Simulation summary

| Crystal | Case | Theory | Remark | NQCC C_Q for ¹⁷O [MHz] |
|---|---|---|---|---|
| amorphous InGaZnO4 (a-InGaZnO4) | O atom (bonded to 1 In and 3 Zn; 3.50 Å from the defect) at interstitial H (charge +1; as a hydroxyl; nearest metals Zn at 2.4 Å, Zn at 2.5 Å, Zn at 2.5 Å, In at 2.7 Å and Ga at 2.9 Å) | HSE06 on r²SCAN geometries | such values missed their lab check; a learned potential made the glass | -2.37 |